Calculated properties

## FeGaTa4(112) (P4/mcc, No. 124)
r2SCAN meta-GGA results
work function: 4.24 eV

## Ga3PrZn(112) (I-4m2, No. 119)
r2SCAN meta-GGA results
work function: 4.08 eV